First-principles data

With HSE06 hybrid DFT, we obtain for Ta-site Cr (Cr_{Ta}) (site 1 of 2) in 6R-TaSe₂ (1 of 8 replaced) (remark: doubtful: the k-mesh, or the interpolation on it, may be too coarse) a net spin moment of the cell of 2.93 μB. With HSE06 hybrid DFT, we obtain for Se-site Cl (Cl_{Se}) (next to 4 Hg) in Hg₂ZnSe₃ [#156] (1 of 12 replaced) (remark: doubtful: it includes the strain energy of another functional's geometry) a substitution energy of 0.35 eV. Calculations on a neutral P vacancy defect (Vac_{P}) (site 4 of 7) in In₂Ga₂Al₃P₇ [#160] (calculated in a cell of 42 atoms) with r2SCAN meta-GGA (remark: doubtful) yield a net spin moment of the cell of 0.333 μB and a largest spin moment on one atom of 0.041 μB. Calculations on Nb-site Zr (Zr_{Nb}) in NbAl₅ [#15] (1 of 6 replaced) with r2SCAN meta-GGA yield a lattice constant a of 8.710 Å, a lattice constant b of 5.020 Å, a lattice constant c of 9.353 Å, a mean distance from the doped site to its 12 nearest neighbours of 2.881 Å and a change in volume per atom of 1.358 %. With DFT (PBEsol), we obtain for a neutral Se vacancy defect (Vac_{Se}) in Cu₂Ga₂SeTe₃ [#5] (32 atoms per supercell, pure elements as reference) a formation energy of 2.64 eV. With MVS, we obtain for LiSrBi (1 0 0) [#62] (4.0-Å-thick slab) an ionization potential of 2.84 eV. Calculations on a neutral Ru vacancy defect (Vac_{Ru}) (14-fold site) in Ru₃CuAl₄ [#47] (32 atoms per supercell, pure elements as reference) with r2SCAN meta-GGA yield a formation energy of 2.03 eV. Calculations on Mg₂PdBi [#123] with r2SCAN-L (remark: doubtful: it includes the strain energy of another functional's geometry) yield a formation energy of -0.35 eV per atom. With r2SCAN meta-GGA, we obtain for MgCuP (0 0 1) [#129] (6.1-Å-thick slab) a surface energy of 0.84 J/m². Calculations on CoNi₂Al₂ (101̄1) [#166] (9.1-Å-thick slab) with HSE06 hybrid DFT yield a net magnetic moment of 0.47 μB per atom. With DFT (PBEsol), we obtain for a neutral Rb vacancy defect (Vac_{Rb}) in RbK₃Au₂P₂ [#6] (calculated in a cell of 32 atoms) a theoretical widest gap near the Fermi level of 0.855 eV and a theoretical gap between filled and empty levels of 0.000 eV. With HSE06 hybrid DFT, we obtain for KCuSe [#194] a theoretical widest gap near the Fermi level of 1.383 eV and a theoretical gap between filled and empty levels of 1.383 eV.